First-principles data

With BEEF-vdW, we obtain for GaAl2BAs4 in Pmm2 an orientationally averaged effective hole mass (harmonic average) of 0.164 m0.
Calculations on KSbTe2 in R-3m with PBEsol on HSE06 bands with spin–orbit coupling yield an orientation-averaged electron mobility at 300 K of 207.6 cm² V⁻¹ s⁻¹, an electron mobility (⊥ c, 300 K) of 284.2 cm² V⁻¹ s⁻¹ and an electron mobility parallel to c at 300 K of 54.27 cm² V⁻¹ s⁻¹.
With SevenNet-0+D3(BJ) (machine-learned potential), we obtain for α-KrF2 (remark: without LO-TO splitting) a highest-frequency Γ mode without LO–TO splitting of 478 1/cm.
With SevenNet-0 (machine-learned potential), we obtain for Heusler Co2FeSi (remark: without LO-TO splitting) a highest-frequency Γ mode without LO–TO splitting of 323 1/cm.
Calculations on Ca4Co2NiPtN4 in Fmmm with DFT-LDA yield an electronic density of states near the Fermi level (within about 0.4 eV) of 0.575 states/eV per atom.
Calculations on Cu3SbTeS3 in R3m with r²SCAN yield a ΔE_f of -0.23 eV/atom.
With PET-OMat-S+D3(BJ) (machine-learned potential), we obtain for HgMg3Se3Te in P3m1 (-1.2% biaxial strain in the (11-20) plane) a V/N of 27.9 Å³ per atom.
With HISS, we obtain for Bi4As2Se3S in Cm a V/N of 27.6 Å³ per atom.
With r²SCAN, we obtain for LiAgGa2Se4 in I-42m (at the lattice parameters of LiAgGa2S4) (remark: without LO-TO splitting) a highest-frequency Γ mode without LO–TO splitting of 520 1/cm.
Calculations on PbGe2Te3 in Cm (ε_biax = +2% in the (001) plane, all other strains zero) with mBJ yield a theoretical E_g of 0.87 eV.
Calculations on CdZn3SnO6 in R3m with r2SCAN+D3(BJ) yield a ΔE_f of -1.51 eV/atom.
With HSE, we obtain for WTi5C3N3 in P4mm an electronic density of states near the Fermi level (within about 0.4 eV) of 0.240 states/eV per atom.
Calculations on LiScO2 in I-42d with GGA-PBEsol (remark: without LO-TO splitting) yield a highest-frequency Γ mode without LO–TO splitting of 652 1/cm.
Calculations on La2PtCuGe2 in P-6m2 with r²SCAN yield a ρ_ph(300 K) in the ab plane of 43.80 μΩ·cm, a c-axis electron-phonon resistivity at 300 K of 891.5 μΩ·cm, a dimensionless electron–phonon coupling λ_el-ph of 0.637 and an electron MFP at 300 K of 5.158 nm.
Calculations on Mg2Zn2SSe3 in P3m1 (-2% strain applied along the [11-20] axis) with r²SCAN yield a V/N of 23.4 Å³ per atom.
Calculations on Hf2TaCN in R3m with optB86b-vdW yield a theoretical E_g of 0.00 eV.